r2SCAN on HSE06 geometries run on GaP, Ge_P, charge 0, spin 1/2, about C1 symmetry, nucleus: P with 4 Ga at 2.35 to 2.37 Å, 3.91 Å from the atom with the most spin (remark: sensitive to the k-mesh; the isotropic part lacks core polarization) finished: isotropic ³¹P hyperfine coupling constant = 31.7 MHz, ³¹P anisotropic hyperfine coupling constant b (A∥ = a + 2b) = 18.6 MHz
HSE06 on r2SCAN geometries run on a-InGaZnO4 cooled at a rate of 3 × 10¹² K/s, O atom (bonded to 2 In and 2 Ga; 3.56 Å from the defect) at an O vacancy (charge +2; the missing O was bonded to 1 In, 1 Ga and 1 Zn; nearest metals In at 2.1 Å, Ga at 2.4 Å, Zn at 2.7 Å, Ga at 3.6 Å and Ga at 3.7 Å) (remark: such values missed their lab check; a learned potential made the glass; includes a lasting rearrangement of the glass) finished: C_Q (e²qQ/h) of ¹⁷O = -2.99 MHz
r2SCAN on HSE06 geometries run on baddeleyite (ZrO2), Nb_Zr–Sr_Zr pair, charge -2, spin 1/2, about C1 symmetry, nucleus: Nb with 7 O at 1.94 to 2.29 Å, part of the defect and with the most spin finished: N↑ − N↓ in the atom's Voronoi cell = 0.710 electrons
harmonic transition-state theory on r2SCAN+rVV10//rev-vdW-DF2 run on SiH3N(CH3)2* → SiH2N(CH3)2* + H* on Ta-precovered, Si-terminated TaSi2(10-12) (17.7 Ta/nm²), surface cell area 1.53 nm² (remark: the same calculation in rev-vdW-DF2 missed its lab check on clean surfaces' barriers; an adsorbed state may be short-lived; it may split as it lands; the layer has a lower arrangement that the search missed; may be too fast, as any rise to the separated fragments isn't counted) finished: base-10 logarithm of the forward reaction rate constant in s⁻¹ at 200 °C = 12.4, base-10 logarithm of the forward reaction rate constant in s⁻¹ at 300 °C = 12.6, base-10 logarithm of the forward reaction rate constant in s⁻¹ at 400 °C = 12.7
r2SCAN ΔSCF on r2SCAN+rVV10 geometries run on bare Pt(111), N atom (in C6H18N3Ti; bonded to 2 C and Ti, and to Pt of the surface; one of 2 alike) of the adsorbed product of the step Ti(NMe2)4 → Ti(NMe2)3* + NMe2*, coverage 0.94 per nm² (remark: not checked against measurements; the program warned about the relaxation's electronic state; the product may have lower forms) finished: N 1s BE shift vs. N bonded to 2 C and Ti in Ti(NMe2)4(g) (adsorbate-free surface WF added) = 1.39 eV, initial-state part of the N 1s shift (relative to N bonded to 2 C and Ti in gaseous Ti(NMe2)4, after adding the adsorbate-free surface's work function) = 3.84 eV, final-state (screening) part of the N 1s shift (relative to N bonded to 2 C and Ti in gaseous Ti(NMe2)4, after adding the adsorbate-free surface's work function) = -2.45 eV
HSE06 hybrid DFT run on a Ge vacancy near the interface of pseudomorphic Ge on Si(001), 2.2 Å into the Ge from interface 1, at a site bonded to 4 Ge (remark: one site in one model; this method missed its lab check) finished: E(0/-1) − EV, with EV of Ge = 0.04 eV, CTL (0/-1) depth below the Ge CBM = 0.41 eV, E(0/-1) − EV, with EV of Si = 1.00 eV, CTL (0/-1) depth below the Si CBM = 0.12 eV, E(-1/-2) − EV, with EV of Ge = 0.29 eV, CTL (-1/-2) depth below the Ge CBM = 0.15 eV
PBEsol on rescaled r2SCAN geometries run on Au (Fm-3m, #225), freestanding 1.19 nm thick membrane with (111) surface orientation, made, 5-atomic-layer slab, ordered N adsorption on the top side at a coverage of 6.8 × 10¹⁴ atoms/cm² (remark: not checked against measurements) finished: energy of adsorption per nitrogen atom from 1/2 N2, negative when bound, neglecting zero-point vibrations = 2.48 eV
r2SCAN meta-GGA run on amorphous In-Ga-Zn-O (In:Ga:Zn = 1:1:2), H atom (of a hydroxyl; nearest O at 1.020 and 1.52 Å; its O has Zn at 1.96 Å (which has 4 O), Zn at 2.00 Å (5 O), In at 2.29 Å (6 O)) at interstitial H (charge +1; as a hydroxyl; nearest metals Zn at 2.4 Å, Zn at 2.4 Å, Zn at 2.5 Å, In at 2.7 Å and Zn at 2.8 Å) (remark: such values missed their lab check, which had only other elements; a learned potential made the glass; includes a lasting rearrangement of the glass) finished: ²H quadrupolar coupling constant (C_Q) = 0.148 MHz, electric field gradient asymmetry parameter = 0.06
HSE06 (partly with r2SCAN force constants) + T-matrix and Boltzmann transport run on c-In2O3, Mo_In, In site of C2 symmetry, charge state +2, 1 unpaired electrons, carrier scattering excluded, 1×10^20 cm^-3 defects (remark: the same calculation in r2SCAN missed its lab check on dopants that give free carriers; the defect's scattering is probably a little low; leaves out scattering by the defect's spin or reorientation) finished: mode-averaged phonon-defect scattering rate at 0.5 THz with only the interatomic force constants (IFCs) perturbed = 0.029 ns⁻¹, mode-averaged phonon-defect scattering rate at 1 THz with only the interatomic force constants (IFCs) perturbed = 0.44 ns⁻¹, mode-averaged phonon-defect scattering rate at 1.5 THz with only the interatomic force constants (IFCs) perturbed = 2.2 ns⁻¹, mode-averaged phonon-defect scattering rate at 2 THz with only the interatomic force constants (IFCs) perturbed = 7.9 ns⁻¹, mode-averaged phonon-defect scattering rate at 3 THz with only the interatomic force constants (IFCs) perturbed = 73 ns⁻¹, mode-averaged phonon-defect scattering rate at 4 THz with only the interatomic force constants (IFCs) perturbed = 78 ns⁻¹
LAK on r2SCAN geometries run on amorphous Ga-Zn oxide (Ga:Zn = 5:1), O atom (bonded to 2 Ga and 1 Zn; 3.77 Å from the defect) at interstitial H (charge +1; as a hydroxyl; nearest metals Ga at 2.5 Å, Ga at 2.5 Å, Ga at 2.8 Å, Zn at 3.1 Å and Zn at 3.3 Å) (remark: such values missed their lab check; a learned potential made the glass) finished: C_Q (e²qQ/h) of ¹⁷O = 5.65 MHz
RPBE on rescaled r2SCAN geometries run on Ru2Al3 (I4/mmm, #139), freestanding 2.86 nm thick membrane with (001) surface orientation, made, 20 atomic layers, Al termination top and bottom, bulk-truncated d12(Al–Ru) = 1.26 Å (remark: this method missed its lab check on elements' work functions) finished: WF = 3.22 eV
RPBE//rev-vdW-DF2 run on the reaction Ni(tmeda)Cl2* → Ni(tmeda)Cl* + Cl* on Ni/Si-terminated NiSi(111) precovered with 5.2 CH3 per nm², 1.54 nm² cell, tmeda: tetramethylethylenediamine (remark: DFT didn't follow the whole path; may be bound too weakly, as this method favours another spin; the reactant is unbound in this method, so this means little) finished: ETS − EIS, with the adsorbed reactant as initial state = 1.56 eV
HSE06 hybrid DFT run on α-Al2O3 (R-3c, #167), Ge_Al–Hf_Al pair, charge -1, spin 1/2, about C3 symmetry, nucleus: O with 4 Al at 1.86 to 1.98 Å, 3.02 Å from the atom with the most spin, mean of 3 alike finished: isotropic ¹⁷O hyperfine constant A_iso = -21.2 MHz, anisotropic ¹⁷O hyperfine coupling constant b (A∥ = a + 2b) = -2.59 MHz, ¹⁷O quadrupole coupling constant = 2.27 MHz, asymmetry parameter η = 0.41, N↑ − N↓ in the atom's Voronoi cell = 0.031 electrons, PAW-sphere s spin population of the atom = 0.002 electrons
RPBE//r2SCAN+rVV10 run on initially clean Rh(100) after adsorption of 10.5 F atoms per nm², reaction 1/2 F2(g) → F(surface), 1.15 nm² surface cell (remark: r2SCAN+rVV10 missed its lab check) finished: integral reaction energy at this coverage, averaged from zero coverage = -2.26 eV, mean energy change of the reaction on going from 7.0 nm⁻² to this coverage = -1.94 eV
HSE06 hybrid DFT run on β-Si3N4 (P63/m), Cd on Si's site, charge -1, spin 1/2, about Cs symmetry, nucleus: Si with 4 N at 1.72 to 1.73 Å, 1.73 Å from the atom with the most spin, the lower in isotropic coupling's size of 2 such finished: N↑ − N↓ in the atom's Voronoi cell = 0.008 electrons, PAW-sphere s spin population of the atom = -0.003 electrons, l = 1 component of the spin population in the atom's PAW sphere = -0.006 electrons, atomic d spin population ρd (PAW sphere) = 0.009 electrons
binary-encounter-Bethe (BEB) theory on G0W0 levels//ωB97X-D3(BJ) run on gaseous Rh(allyl)(CO), name: (allyl)(carbonyl)rhodium (remark: not checked against measurements) finished: Maxwellian EII rate coefficient at kT_e = 2 eV = 1.2e-15 m³/s, Maxwellian EII rate coefficient at kT_e = 3 eV = 6.9e-15 m³/s, Maxwellian EII rate coefficient at kT_e = 5 eV = 3.4e-14 m³/s, Maxwellian EII rate coefficient at kT_e = 10 eV = 1.5e-13 m³/s
ωB97M-V//ωB97X-D3(BJ) run on gas-phase ligand exchange SiH2(CH3)(N(CH3)2) + SiH4 → SiH3N(CH3)2 + SiH3CH3 finished: Eckart tunnelling correction κ for the highest-energy TS at 100 °C = 1.2, Eckart tunnelling correction κ for the highest-energy TS at 200 °C = 1.1, Eckart tunnelling correction κ for the highest-energy TS at 300 °C = 1.1, Eckart tunnelling correction κ for the highest-energy TS at 400 °C = 1
rev-vdW-DF2 run on Co(CH3COCHCOCH3)2 on the Al/Co-terminated (110) facet of CoAl, acac: acetylacetonate (remark: this method missed its lab check on binding energies; the program warned about an electronic state) finished: ΔG_ads (harmonic approximation, 200 °C, 10 Pa) = -1.45 eV, ΔG_ads (harmonic approximation, 300 °C, 10 Pa) = -1.06 eV, ΔG_ads (harmonic approximation, 400 °C, 10 Pa) = -0.68 eV
PBEsol on r2SCAN geometries run on extra Sr atom in phosphosilicate glass with one P to eight Si, charge state +2, averaged over cells (remark: not checked against measurements; the glass is a bond-switching model) finished: activation barrier for moving 10 Å from the ground-state site = 1.83 eV
LAK on r2SCAN geometries run on amorphous In-Ga-Zn oxide (In:Ga:Zn = 1:1:4), In atom (with a share of the trapped electrons; neighbours O at 2.12, 2.19 and 2.23 Å; nearest metal Zn at 2.57 Å; 3.89 Å from the defect) at an O vacancy holding one H (charge -1; as H on metal; the missing O was bonded to 1 In and 3 Zn; nearest metals Zn at 1.7 Å, Zn at 1.9 Å, Zn at 2.0 Å, In at 2.4 Å and Zn at 3.6 Å) (remark: such values missed their lab check, which had only other elements; a learned potential made the glass; it may ionize in a larger cell; metals trap two of the electrons, and in HSE06 such forms are almost never as stable as charge +1; includes a lasting rearrangement of the glass; the sign means little, as η is near 1) finished: quadrupole coupling constant C_Q of ¹¹⁵In = -240 MHz, electric field gradient asymmetry parameter = 0.93
B3LYP-D4/C-PCM run on aqueous cleavage of the Ge-Ge bond of GeH2-Ge on an edge of a ten-atom cage cut from germanium and capped with H, as on a (100) face (a cluster model of germanium) by water, 3 additional explicit water molecules, pure water, direct pathway without an adduct (remark: this method missed its lab check; rough, as its top isn't a saddle; ωB97M-V's barriers for Ge and SiGe are far above those from measured etch rates) finished: ΔG at 25 °C from the lower to the upper of the two points defining the ωB97M-V barrier = 175.6 kJ mol⁻¹
r2SCAN ΔSCF on r2SCAN+rVV10 geometries run on bare RuAl(110), F atom (in FS; bonded to S) of reacted SF4 (split into FS (on Ru), F (on Al) and 2 × F (on Al and Ru)), coverage 1.00 per nm² (remark: not checked against measurements; other products may be lower) finished: ΔEB(F 1s) + Φ(adsorbate-free surface), relative to the average over 4 F bonded to S in gaseous SF4 = -5.65 eV, initial-state part of the F 1s shift (relative to F bonded to S in gaseous SF4, a mean over 4 such atoms, after adding the adsorbate-free surface's work function) = -1.76 eV, final-state (screening) part of the F 1s shift (relative to F bonded to S in gaseous SF4, a mean over 4 such atoms, after adding the adsorbate-free surface's work function) = -3.89 eV
RPBE+D4 run on chlorine diffusing through bulk copper (remark: the same calculation in r2SCAN missed its lab check) finished: Cl–V pair migration energy (Cu sites) = 1.14 eV
harmonic transition-state theory on RPBE//rev-vdW-DF2 run on reaction Mo(CH2CHCH2)Cp(CO)2* → Mo(CH2CHCH2)(CO)2* + (Cp)* on Mo(110) precovered with 11.4 O per nm², surface cell area 1.75 nm² (remark: the layer has a lower arrangement that the search missed; the layer rearranges into a higher form than its reference, and a lower one may exist; a lower path may have been missed; only an estimate, as no saddle converged; may be too fast, as any rise to the separated fragments isn't counted; DFT didn't follow the whole path) finished: log₁₀ of the reaction probability per gas-surface collision at 300 °C, without blocking by the layer = -45.3
HSE06 hybrid DFT run on zinc-blende SiC, B_Si–C_Si pair, 3C polytype, charge 0, spin 1/2, about Cs symmetry, nucleus: B with 3 C at 1.64 Å, part of the defect, 2.61 Å from the atom with the most spin (remark: in a test radical the isotropic part was over 25% off the all-electron value) finished: isotropic ¹¹B hyperfine coupling constant = 1.06 MHz, b(¹¹B) (A∥ = a + 2b) = 1.79 MHz
PBEsol on HSE06 geometries run on wurtzite AlN (P63mc), O on N's site next to Zn on Al's site, charge +1, spin 1/2, about Cs symmetry, nucleus: Zn with 3 N at 1.92 to 2.13 Å and 1 O at 2.15 Å, part of the defect, 2.13 Å from the atom with the most spin finished: quadrupole coupling constant of ⁶⁷Zn = -38.1 MHz, N↑ − N↓ in the atom's Voronoi cell = 0.060 electrons
HSE06//r2SCAN+rVV10 run on initially bare α-quartz SiO2(0001), closed by siloxane bridges, after adsorbing 7.0 HCl per nm², 1.44 nm² cell (remark: a rebuilt layer, which a real surface needn't reach) finished: ΔE_vac vs. the unmodified surface (referenced to the potential deep in the slab) = -0.46 eV
r2SCAN on HSE06 geometries run on GaAs, Ag_Ga, charge -1, spin 1/2, about C1 symmetry, nucleus: As with 3 Ga at 2.42 to 2.44 Å and 1 Ag at 2.55 Å, with the most spin (remark: sensitive to the k-mesh; rough, as it's sensitive to the k-mesh) finished: arsenic-75 quadrupolar coupling constant CQ = 27.1 MHz
r2SCAN meta-GGA run on NbC (Fm-3m, #225), Zr_Nb (remark: not checked against measurements) finished: heat of solution of zirconium (references: bulk Zr and bulk Nb) = -0.78 eV
RPBE on r2SCAN geometries run on Ti2AlC (P63/mmc, #194), Bi_C (remark: not checked against measurements) finished: Bi impurity formation energy, referenced to bulk Bi and diamond = 8.14 eV
HSE06 ΔSCF on r2SCAN+rVV10 geometries run on pristine MgO(100), F atom (bonded to C; F-C 1.37 Å) of intact adsorbed hexafluorobutadiene, surface coverage 0.71 nm⁻² (remark: not checked against measurements; at best metastable, as a reacted form is lower) finished: F 1s CLS (ref. F bonded to C in C4F6 gas, heavy-neighbour distance 1.35 Å) = -2.84 eV
r2SCAN ΔSCF on r2SCAN+rVV10 geometries run on bare Ru(0001), O atom (bonded to C) of intact adsorbed Co(CO)3(NO), coverage 0.99 per nm² (remark: its lab check passed, but had no case like this; partly dissociated, with a bond stretched by over 18%; a charge-transfer final state, so the main line may lie higher) finished: binding energy of the O 1s photoemission line (zero at the Fermi level, calibrated using one measured line) = 532.43 eV